Simulation summary

NaLi3B2F10 (space group No. 12), (001)-plane biaxial strain: -0.5% / PET-OMat-S (machine-learned potential) (remark: without LO-TO splitting) / highest optical phonon frequency at Γ 1054 1/cm